compound; symmetry; case; functional; remark; result; expt.
cubic ordered Al0.25Ga0.75Sb; P-43m; neutral point defect Cu_i, supercell size: 32 atoms, reference: pure elements; PET-OMAD-S (machine-learned potential); -; defect formation enthalpy ΔHf 1.02 eV; -
SnTiZrSe6; -; neutral point defect V_Se (next to 2 Ti and 1 Zr) in a sheet, periodic cell with 27 atoms; PBEsol; -; "thickness d from the bottommost to the topmost atom 3.434 Å; average outward relaxation of the first-neighbor shell around the defect 0.356 Å; displacement d_max of the most displaced host atom 0.590 Å"; -
monoclinic ordered Ge0.375Si0.625; Pm; -; GFN1-xTB (tight binding); -; "isotropic shear modulus μ (Hill approximation) 41.16 GPa; isotropic Young's modulus in the Voigt–Reuss–Hill (VRH) scheme 105.2 GPa"; -
monoclinic CoFeSi2; P21; -; PBEsol; -; formation energy per atom -0.66 eV/atom; -
TaW; Cmmm; (100) surface, 4.8 Å film; PBEsol; -; theoretical bandgap 0.00 eV; -
In6NP5; P2; neutral In vacancy (next to 1 N), 24-atom cell; PBE; -; maximum site-projected spin moment 0.355 μ_B; -
trigonal NbHfS4; P-3m1; neutral point defect V_Nb, supercell size: 24 atoms, reference: pure elements; PET-OMAD-S (machine-learned potential); doubtful: it includes the strain energy of another functional's geometry; defect formation enthalpy ΔHf 4.98 eV; -
Hf3S3TeSe2; C2/m; -; LDA; -; density of electronic states g(E) within roughly 0.4 eV on either side of the Fermi level 0.164 states/eV per atom; -
rhombohedral SnPbSe2(11-20) surface; R-3m; slab thickness = 8.7 Å; HSE03; -; EA 3.58 eV; -
orthorhombic VNb2Si6; C222; neutral point defect v_Nb, supercell size: 36 atoms, reference: pure elements; r2SCAN+SOC; doubtful: it includes the strain energy of another functional's geometry; defect formation enthalpy ΔHf 3.85 eV; -
Hf3TiS8; P2/m; sheet, 1 layer; r2SCAN+D3(BJ); -; theoretical bandgap 0.95 eV; -
tetragonal Cu3Se2(100) surface; P-421m; slab thickness = 9.4 Å; PBE; doubtful: it includes the strain energy of another functional's geometry; E_surf 1.09 J/m^2; -
cubic double perovskite MoCaBa2O6(110) surface; -; slab thickness = 9.0 Å; PBE; -; theoretical bandgap 1.94 eV; -
monoclinic PtSnZr2S8; C2/m; 2D sheet, 1 layer thick; SCAN; -; ionization energy 6.71 eV; -
rhombohedral InBP2(11-20) surface; R3m; slab thickness = 5.4 Å; PBE+D3(BJ); -; EA 4.04 eV; -
chalcopyrite-type ZnGeP2(110) surface; -; slab thickness = 7.8 Å; LDA; -; EA 4.88 eV; ZnGeP2 (I-42d): electron affinity = 3.5 eV